At the SevenNet-0 (machine-learned potential) level, ordered Sn₀.₅Si₀.₅O₂ [P6₃] shows a mean atomic volume of 20.1 Å^3/atom.
According to DFT-PBEsol, NiAu₂Ag₃Pd₆In₃ [Cm] has a mean atomic volume of 16.4 Å^3/atom.
At the DFT-r2SCAN level, Zr₄GaGe₇ [C2] shows a length of lattice vector a of 5.369 Å, a unit-cell edge length b of 5.367 Å and a lattice parameter c of 15.34 Å.
According to DFT-HSE06, the (0 0 1) surface plane of BaIr₂ [P4₃32] (10.0 Å thick layer) has a calculated band gap of 0.00 eV.